We ran r²SCAN on Hg_Cd (site 2 of 5) in Cd5ZnS3Te3 in Cm, no. 8 (1/15 substitution) and found that its cell length a is 16.18 Å, its lattice constant b is 4.355 Å, its c is 10.19 Å, its average of the 4 shortest interatomic distances from the doping site is 2.669 Å and its relative change in volume per atom is 0.130 %.
We ran r²SCAN on Cd_In (site 1 of 2) in CrAu12In3 in P4/mmm, no. 123 (1/6 substitution) and found that its cell length a is 4.139 Å, its c is 16.83 Å, its average of the 12 shortest interatomic distances from the doping site is 2.952 Å and its relative change in volume per atom is -0.241 %.
We ran r²SCAN on Cu_Ir in V2Ru3Ir3 in P-6m2, no. 187 (1/9 substitution) and found that its cell length a is 5.382 Å, its c is 4.291 Å, its average of the 12 shortest interatomic distances from the doping site is 2.673 Å and its relative change in volume per atom is -0.663 %.
When YbOBr in P4/nmm, no. 129 is calculated with r2SCAN+D3(BJ), the cell length a is 3.732 Å. Experimentally, it has a = 3.78 Å (PbFCl type).
We ran r²SCAN on Nb_Zr (site 2 of 2) in HfZr4N5 in I4/mmm, no. 139 (12.5% Nb substitution) and found that its cell length a is 3.216 Å, its c is 22.86 Å, its average of the 6 shortest interatomic distances from the doping site is 2.283 Å and its relative change in volume per atom is -1.117 %.
When As_Se (site 2 of 7) in GeGa4Se7 in Pc, no. 7 (1/28 substitution) is calculated with r²SCAN, the cell length a is 7.589 Å, the lattice constant b is 6.812 Å, the c is 13.04 Å, the average of the 3 shortest interatomic distances from the doping site is 2.432 Å and the relative change in volume per atom is 0.206 %.
We ran r²SCAN on Hf_Sc in ScAg3Al2 in P63/mmc, no. 194 (1/6 substitution) and found that its cell length a is 4.504 Å, its c is 11.96 Å, its average of the 14 shortest interatomic distances from the doping site is 3.022 Å and its relative change in volume per atom is -0.210 %.
We ran r²SCAN on Ta4Nb2C3 in P3m1, no. 156 and found that its cell length a is 3.118 Å and its c is 14.86 Å.